Calculated properties

- wurtzite gallium nitride (space group P63mc), Re(Ga), charge +3, spin 1/2, about Cs symmetry, nucleus: Ga with 4 N at 1.92 to 2.08 Å, 3.28 Å from the atom with the most spin, mean of 2 alike: PBEsol on HSE06 geometries (remark: the isotropic part lacks core polarization) ⁶⁹Ga isotropic hyperfine coupling 57.7 MHz, b(⁶⁹Ga) (axial hf term, A∥ = a + 2b) 6.49 MHz